Relaxed structures from a DFT study of Mo on Si's site at the 30° Shockley partial in Si (Fd-3m)

They can include metastable forms and reference structures, such as a clean host or a free molecule. Learned potentials proposed many of the starting structures, and made any amorphous part.

The defect in the perfect supercell (MoSi575, charge -1, net moment 1 μB), relaxed in r2SCAN:
576
Lattice="20.0042 -18.8602 0 20.0042 18.8602 0 0 0 15.3993" pbc="T T T"
Si 20.006 -16.503 0.001
Si 22.229 -15.716 -0.001
Si 15.561 -13.357 0.001
Si 17.784 -12.571 -0.001
Si 11.112 -10.217 0.001
Si 13.336 -9.431 -0.001
Si 13.338 -7.073 -0.001
Si 8.889 -6.289 0.002
Si 8.891 -3.931 0.002
Si 35.557 -3.911 0.027
Si 4.445 -3.146 0.005
Si 11.114 -3.145 -0.001
Si 4.446 -0.788 0.002
Si 11.115 -0.787 -0.001
Si 17.782 -0.782 -0.001
Si 37.785 -0.795 0.007
Si -0.001 -0.003 0.005
Si 6.668 -0.002 0
Si 13.337 0 -0.001
Si 33.337 0.007 0.013
Si 13.335 2.357 -0.001
Si 20.002 2.359 0.002
Si 33.34 2.363 0.004
Si 22.226 3.143 0
Si 28.896 3.138 0
Si 35.565 3.146 0.003
Si 15.555 3.153 0.004
Si 15.548 5.512 0.007
Si 22.222 5.501 0.005
Si 28.894 5.497 0.002
Si 17.775 6.288 0.011
Si 24.446 6.284 0.003
Si 31.116 6.286 0.001
Si 17.767 8.644 0.011
Si 24.444 8.642 0.007
Si 19.992 9.429 0.011
Si 26.668 9.427 0.004
Si 20.013 11.787 0.023
Si 26.67 11.785 0.005
Si 22.232 12.571 0.013
Si 22.227 14.929 0.009
Si 17.782 15.702 0.005
Si 15.556 12.521 0.09
Si 18.894 -15.716 1.925
Si 18.897 -13.358 1.923
Si 25.567 -13.357 1.918
Si 14.447 -12.573 1.925
Si 21.12 -12.571 1.92
Si 14.448 -10.216 1.924
Si 21.124 -10.212 1.917
Si 27.799 -10.212 1.907
Si 16.672 -9.429 1.921
Si 23.349 -9.428 1.911
Si 10.001 -7.074 1.927
Si 16.675 -7.072 1.92
Si 23.391 -7.071 1.889
Si 30.047 -7.065 1.855
Si 12.225 -6.288 1.924
Si 18.898 -6.284 1.916
Si 25.639 -6.296 1.858
Si 32.271 -6.299 1.886
Si 5.556 -3.931 1.93
Si 12.227 -3.93 1.924
Si 18.898 -3.925 1.92
Si 25.591 -3.94 1.899
Si 32.224 -3.945 1.915
Si 27.821 -3.174 1.88
Si 34.437 -3.152 1.941
Si 7.779 -3.145 1.927
Si 14.45 -3.143 1.923
Si 21.123 -3.143 1.915
Si 1.115 -0.784 1.93
Si 7.781 -0.787 1.925
Si 14.449 -0.785 1.924
Si 21.119 -0.785 1.921
Si 27.801 -0.81 1.904
Si 34.453 -0.793 1.93
Si 3.337 0.001 1.927
Si 10.003 0.001 1.924
Si 16.67 0.006 1.925
Si 23.343 -0.003 1.918
Si 30.021 -0.02 1.91
Si 36.674 -0.004 1.929
Si 30.011 2.342 1.92
Si 3.337 2.359 1.924
Si 10.004 2.359 1.921
Si 16.666 2.364 1.929
Si 23.338 2.355 1.924
Si 36.676 2.355 1.926
Si 5.559 3.145 1.921
Si 12.226 3.149 1.922
Si 18.891 3.145 1.929
Si 25.562 3.139 1.922
Si 32.228 3.144 1.928
Si 12.224 5.507 1.917
Si 18.886 5.502 1.934
Si 25.558 5.497 1.928
Si 32.228 5.501 1.926
Si 7.785 6.29 1.915
Si 14.442 6.31 1.931
Si 21.11 6.287 1.932
Si 27.781 6.284 1.927
Si 21.106 8.645 1.936
Si 27.78 8.642 1.929
Si 14.427 8.672 1.923
Si 10.017 9.436 1.897
Si 16.658 9.44 1.934
Si 23.332 9.428 1.933
Si 30.004 9.429 1.927
Si 23.339 11.786 1.94
Si 25.561 12.571 1.934
Si 18.897 14.934 1.938
Si 21.118 15.72 1.934
Si 16.716 11.802 1.977
Si 18.929 12.58 1.958
Si 22.228 -15.716 3.848
Si 15.56 -13.36 3.849
Si 22.23 -13.358 3.845
Si 17.783 -12.573 3.847
Si 24.453 -12.572 3.842
Si 17.786 -10.215 3.845
Si 24.458 -10.214 3.837
Si 13.336 -9.431 3.849
Si 20.009 -9.429 3.84
Si 26.682 -9.43 3.83
Si 13.339 -7.073 3.849
Si 20.024 -7.071 3.831
Si 26.693 -7.072 3.817
Si 15.563 -6.287 3.845
Si 22.255 -6.289 3.817
Si 28.917 -6.293 3.787
Si 15.563 -3.929 3.846
Si 22.241 -3.931 3.834
Si 28.904 -3.938 3.828
Si 24.468 -3.153 3.826
Si 31.125 -3.156 3.841
Si 11.115 -3.144 3.849
Si 17.785 -3.138 3.846
Si 11.115 -0.786 3.848
Si 24.459 -0.794 3.837
Si 31.121 -0.797 3.846
Si 6.669 0 3.85
Si 13.338 0.003 3.848
Si 20.007 0.001 3.847
Si 26.684 -0.015 3.83
Si 26.676 2.346 3.842
Si 6.67 2.358 3.847
Si 13.335 2.361 3.848
Si 8.892 3.145 3.846
Si 28.898 3.134 3.845
Si 8.893 5.503 3.842
Si 28.895 5.493 3.849
Si 11.115 6.292 3.843
Si 11.113 8.65 3.835
Si 20.005 -16.503 3.851
Si 11.112 -10.217 3.851
Si 8.89 -6.288 3.854
Si 8.892 -3.93 3.852
Si 35.559 -3.926 3.866
Si 4.445 -3.144 3.856
Si 4.447 -0.786 3.852
Si 17.781 -0.778 3.851
Si 37.785 -0.786 3.856
Si 0 0 3.854
Si 33.34 -0.002 3.851
Si 20.002 2.359 3.853
Si 33.34 2.355 3.851
Si 22.226 3.143 3.851
Si 35.563 3.142 3.85
Si 15.555 3.156 3.855
Si 15.549 5.516 3.859
Si 22.221 5.502 3.857
Si 17.774 6.294 3.858
Si 24.446 6.284 3.854
Si 31.116 6.286 3.851
Si 24.442 8.642 3.859
Si 17.768 8.653 3.862
Si 13.333 9.443 3.864
Si 19.995 9.431 3.864
Si 26.667 9.427 3.856
Si 13.329 11.799 3.865
Si 20.015 11.788 3.886
Si 26.67 11.785 3.859
Si 15.552 12.578 3.873
Si 22.233 12.573 3.871
Si 22.226 14.931 3.861
Si 17.778 15.717 3.86
Si 30.009 -7.071 5.73
Si 25.563 -6.291 5.739
Si 18.892 -15.717 5.775
Si 18.894 -13.36 5.772
Si 25.563 -13.36 5.768
Si 14.448 -12.574 5.774
Si 21.116 -12.574 5.769
Si 14.45 -10.216 5.773
Si 21.119 -10.216 5.766
Si 27.785 -10.215 5.76
Si 10 -9.431 5.776
Si 16.673 -9.43 5.77
Si 23.341 -9.431 5.761
Si 10.004 -7.074 5.777
Si 16.68 -7.072 5.767
Si 23.342 -7.073 5.753
Si 12.227 -6.287 5.774
Si 18.906 -6.286 5.76
Si 32.232 -6.29 5.826
Si 5.556 -3.931 5.781
Si 12.228 -3.929 5.774
Si 18.901 -3.928 5.767
Si 25.567 -3.933 5.758
Si 32.225 -3.934 5.779
Si 7.78 -3.145 5.777
Si 14.451 -3.143 5.771
Si 21.126 -3.146 5.762
Si 27.79 -3.15 5.753
Si 34.446 -3.143 5.79
Si 1.11 -0.787 5.78
Si 7.781 -0.787 5.774
Si 14.45 -0.785 5.772
Si 21.121 -0.788 5.769
Si 27.787 -0.793 5.762
Si 34.448 -0.786 5.779
Si 3.333 -0.002 5.777
Si 10.003 0 5.773
Si 16.669 0.012 5.778
Si 23.346 -0.006 5.765
Si 30.01 -0.008 5.771
Si 36.671 -0.001 5.78
Si 3.334 2.356 5.774
Si 10.003 2.358 5.771
Si 16.662 2.375 5.785
Si 23.34 2.353 5.772
Si 30.007 2.35 5.773
Si 36.673 2.356 5.776
Si 5.557 3.143 5.771
Si 12.225 3.147 5.773
Si 18.889 3.15 5.779
Si 25.564 3.135 5.769
Si 32.228 3.142 5.775
Si 12.221 5.506 5.772
Si 18.882 5.509 5.786
Si 25.56 5.494 5.776
Si 32.229 5.499 5.775
Si 7.781 6.287 5.766
Si 14.439 6.303 5.79
Si 21.108 6.288 5.785
Si 27.783 6.281 5.775
Si 21.101 8.647 5.793
Si 27.781 8.64 5.778
Si 14.43 8.662 5.801
Si 10.003 9.431 5.76
Si 16.656 9.435 5.792
Si 23.328 9.428 5.786
Si 16.648 11.792 5.801
Si 23.336 11.786 5.796
Si 18.877 12.575 5.801
Si 25.56 12.571 5.787
Si 18.885 14.932 5.789
Si 21.11 15.715 5.785
Si 28.877 -6.292 7.639
Si 20.003 -16.505 7.7
Si 22.225 -15.719 7.698
Si 15.559 -13.36 7.699
Si 22.226 -13.361 7.695
Si 17.782 -12.574 7.697
Si 24.448 -12.576 7.692
Si 11.113 -10.216 7.7
Si 17.784 -10.216 7.695
Si 24.449 -10.218 7.687
Si 13.337 -9.431 7.698
Si 20.006 -9.43 7.691
Si 26.67 -9.433 7.684
Si 13.343 -7.073 7.697
Si 20.009 -7.072 7.689
Si 26.662 -7.076 7.666
Si 8.892 -6.288 7.703
Si 15.567 -6.287 7.694
Si 22.232 -6.288 7.682
Si 8.893 -3.931 7.701
Si 15.565 -3.929 7.696
Si 22.233 -3.931 7.69
Si 28.894 -3.935 7.68
Si 35.547 -3.922 7.724
Si 31.119 -3.153 7.705
Si 4.442 -3.146 7.705
Si 11.116 -3.144 7.699
Si 17.788 -3.142 7.693
Si 24.457 -3.148 7.687
Si 4.445 -0.789 7.701
Si 11.116 -0.786 7.698
Si 17.784 -0.783 7.697
Si 24.454 -0.79 7.692
Si 31.116 -0.796 7.7
Si 37.781 -0.788 7.706
Si 6.668 -0.002 7.699
Si 13.339 0 7.696
Si 20.008 0 7.695
Si 26.678 -0.008 7.691
Si 33.337 -0.003 7.703
Si 6.668 2.355 7.697
Si 13.337 2.357 7.696
Si 20.003 2.359 7.7
Si 26.674 2.351 7.696
Si 33.338 2.355 7.701
Si 8.89 3.142 7.696
Si 22.227 3.141 7.699
Si 28.897 3.137 7.699
Si 35.561 3.142 7.701
Si 15.55 3.17 7.714
Si 8.889 5.499 7.693
Si 15.535 5.539 7.733
Si 22.223 5.499 7.706
Si 28.895 5.495 7.701
Si 11.11 6.289 7.696
Si 17.768 6.295 7.714
Si 24.447 6.282 7.702
Si 31.116 6.287 7.699
Si 11.102 8.647 7.696
Si 24.444 8.64 7.707
Si 17.755 8.652 7.725
Si 13.319 9.449 7.735
Si 19.983 9.433 7.721
Si 26.669 9.426 7.704
Si 19.979 11.791 7.731
Si 26.674 11.784 7.708
Si 15.512 12.582 7.717
Si 22.211 12.572 7.718
Si 22.221 14.93 7.71
Si 17.77 15.715 7.714
Si 20 18.858 7.704
Si 13.287 11.801 7.822
Si 18.891 -15.719 9.625
Si 18.893 -13.361 9.622
Si 25.558 -13.364 9.617
Si 14.447 -12.573 9.624
Si 21.115 -12.574 9.62
Si 14.449 -10.216 9.623
Si 21.117 -10.216 9.617
Si 27.778 -10.222 9.61
Si 10.001 -9.432 9.626
Si 16.673 -9.43 9.621
Si 23.339 -9.431 9.613
Si 29.996 -9.432 9.618
Si 10.006 -7.074 9.626
Si 16.677 -7.072 9.621
Si 23.342 -7.073 9.607
Si 29.964 -7.07 9.561
Si 12.229 -6.288 9.623
Si 18.901 -6.285 9.618
Si 25.564 -6.291 9.6
Si 32.204 -3.953 9.638
Si 5.556 -3.932 9.628
Si 12.228 -3.93 9.623
Si 18.898 -3.927 9.62
Si 25.57 -3.934 9.611
Si 27.795 -3.155 9.615
Si 7.779 -3.146 9.626
Si 14.452 -3.144 9.621
Si 21.123 -3.144 9.617
Si 1.109 -0.789 9.629
Si 7.78 -0.789 9.624
Si 14.45 -0.786 9.622
Si 21.119 -0.786 9.62
Si 27.789 -0.797 9.616
Si 34.446 -0.797 9.626
Si 3.332 -0.004 9.626
Si 10.003 -0.001 9.622
Si 16.671 0.005 9.623
Si 23.343 -0.004 9.619
Si 30.012 -0.011 9.629
Si 36.668 -0.005 9.63
Si 30.007 2.348 9.625
Si 3.332 2.354 9.623
Si 10.002 2.356 9.621
Si 16.666 2.364 9.628
Si 23.339 2.354 9.624
Si 36.672 2.354 9.626
Si 5.554 3.139 9.621
Si 12.227 3.14 9.619
Si 18.891 3.146 9.626
Si 25.563 3.138 9.623
Si 32.226 3.146 9.622
Si 12.223 5.495 9.618
Si 18.885 5.504 9.633
Si 25.56 5.496 9.627
Si 32.227 5.503 9.624
Si 7.774 6.281 9.616
Si 21.109 6.287 9.631
Si 27.783 6.282 9.626
Si 21.104 8.646 9.639
Si 27.782 8.64 9.628
Si 23.33 9.427 9.633
Si 16.629 11.782 9.623
Si 23.331 11.785 9.636
Si 25.557 12.57 9.63
Si 18.878 14.938 9.645
Si 21.106 15.713 9.634
Si 34.424 -3.157 9.651
Si 14.42 6.35 9.666
Si 14.372 8.733 9.718
Si 16.627 9.428 9.656
Si 18.863 12.581 9.665
Si 32.168 -6.304 9.812
Si 20.006 -16.502 11.55
Si 22.228 -15.717 11.548
Si 15.559 -13.359 11.549
Si 22.228 -13.36 11.545
Si 17.783 -12.573 11.548
Si 24.45 -12.576 11.543
Si 17.785 -10.215 11.546
Si 24.45 -10.219 11.538
Si 13.337 -9.431 11.549
Si 20.008 -9.429 11.544
Si 26.67 -9.436 11.535
Si 13.34 -7.073 11.549
Si 20.015 -7.071 11.543
Si 26.671 -7.079 11.525
Si 15.564 -6.287 11.546
Si 22.241 -6.288 11.54
Si 28.892 -6.317 11.503
Si 28.914 -3.955 11.531
Si 15.563 -3.929 11.547
Si 22.236 -3.93 11.541
Si 11.115 -3.145 11.548
Si 17.786 -3.141 11.545
Si 24.461 -3.149 11.539
Si 11.115 -0.787 11.547
Si 17.783 -0.782 11.548
Si 24.456 -0.791 11.543
Si 6.665 -0.007 11.549
Si 13.338 0 11.547
Si 20.007 0.001 11.546
Si 26.68 -0.008 11.542
Si 33.327 0.007 11.537
Si 6.663 2.349 11.546
Si 13.335 2.357 11.547
Si 26.674 2.351 11.547
Si 33.336 2.363 11.547
Si 8.884 3.132 11.545
Si 22.226 3.142 11.549
Si 28.897 3.138 11.549
Si 35.562 3.143 11.55
Si 8.88 5.485 11.541
Si 11.102 6.253 11.537
Si 11.095 8.593 11.536
Si 11.113 -10.217 11.551
Si 8.891 -6.289 11.55
Si 8.892 -3.931 11.55
Si 35.547 -3.913 11.576
Si 31.143 -3.171 11.578
Si 4.442 -3.149 11.553
Si 4.442 -0.792 11.551
Si 31.115 -0.809 11.557
Si 37.789 -0.783 11.553
Si 0.001 0.001 11.553
Si 20.003 2.359 11.551
Si 15.554 3.153 11.552
Si 15.545 5.513 11.56
Si 22.223 5.5 11.555
Si 28.895 5.496 11.551
Si 17.771 6.291 11.558
Si 24.447 6.283 11.552
Si 31.117 6.286 11.55
Si 17.761 8.649 11.572
Si 24.445 8.642 11.556
Si 19.988 9.429 11.564
Si 26.669 9.427 11.553
Si 19.989 11.787 11.577
Si 26.672 11.785 11.553
Si 15.589 12.561 11.572
Si 22.216 12.57 11.561
Si 22.223 14.927 11.556
Si 17.769 15.721 11.573
Si 13.223 9.578 11.655
Si 12.663 11.924 12.123
Si 30.298 -7.124 13.214
Si 32.303 -4.046 13.438
Si 9.995 9.411 13.432
Mo 14.296 13.307 13.425
Si 18.901 -15.708 13.475
Si 18.899 -13.353 13.473
Si 25.562 -13.364 13.468
Si 14.448 -12.574 13.474
Si 21.121 -12.569 13.471
Si 14.449 -10.216 13.474
Si 21.122 -10.212 13.469
Si 27.782 -10.225 13.458
Si 10 -9.431 13.476
Si 16.672 -9.429 13.471
Si 23.346 -9.428 13.465
Si 10.002 -7.074 13.476
Si 16.676 -7.072 13.471
Si 23.358 -7.071 13.465
Si 12.226 -6.287 13.473
Si 18.901 -6.285 13.468
Si 25.587 -6.293 13.457
Si 5.556 -3.932 13.478
Si 12.227 -3.93 13.473
Si 18.899 -3.927 13.47
Si 25.581 -3.935 13.46
Si 27.809 -3.159 13.455
Si 7.779 -3.146 13.475
Si 14.45 -3.143 13.472
Si 21.123 -3.144 13.467
Si 34.469 -3.029 13.515
Si 1.11 -0.789 13.478
Si 7.779 -0.789 13.474
Si 14.449 -0.785 13.473
Si 21.119 -0.786 13.471
Si 27.793 -0.8 13.464
Si 34.462 -0.706 13.473
Si 3.332 -0.003 13.476
Si 10.002 -0.003 13.473
Si 16.67 0.006 13.473
Si 23.343 -0.003 13.469
Si 30.013 -0.007 13.475
Si 36.697 0.018 13.479
Si 3.333 2.354 13.473
Si 10.001 2.354 13.471
Si 16.666 2.365 13.477
Si 23.338 2.355 13.474
Si 30.007 2.351 13.475
Si 36.683 2.372 13.476
Si 5.555 3.139 13.471
Si 12.224 3.14 13.473
Si 18.89 3.147 13.476
Si 25.562 3.138 13.473
Si 32.228 3.143 13.475
Si 12.219 5.495 13.47
Si 18.885 5.504 13.482
Si 25.559 5.497 13.477
Si 32.229 5.5 13.475
Si 7.779 6.28 13.465
Si 14.435 6.302 13.482
Si 21.11 6.287 13.48
Si 27.782 6.283 13.476
Si 21.107 8.644 13.485
Si 27.781 8.641 13.478
Si 14.403 8.657 13.481
Si 16.634 9.418 13.494
Si 23.332 9.428 13.481
Si 16.684 11.759 13.507
Si 23.336 11.785 13.483
Si 18.889 12.576 13.509
Si 25.559 12.57 13.479
Si 18.894 14.928 13.484
Si 21.114 15.714 13.482
Si 29.103 -6.321 15.216
Si 26.81 -7.068 15.321
Si 31.181 -3.184 15.341
Si 13.33 11.828 15.312
Si 22.233 -13.356 15.395
Si 24.457 -12.568 15.392
Si 17.785 -10.214 15.396
Si 24.465 -10.208 15.388
Si 20.009 -9.428 15.393
Si 26.692 -9.424 15.379
Si 20.015 -7.07 15.393
Si 15.562 -6.286 15.396
Si 22.241 -6.288 15.386
Si 28.957 -3.963 15.351
Si 15.562 -3.929 15.396
Si 22.239 -3.93 15.39
Si 17.785 -3.14 15.395
Si 24.465 -3.149 15.384
Si 24.457 -0.791 15.392
Si 31.132 -0.819 15.384
Si 20.006 0.001 15.396
Si 26.681 -0.01 15.389
Si 26.675 2.349 15.396
Si 6.669 2.355 15.396
Si 8.89 3.142 15.395
Si 8.893 5.499 15.391
Si 11.112 6.293 15.391
Si 11.118 8.649 15.366
Si 13.325 9.481 15.396
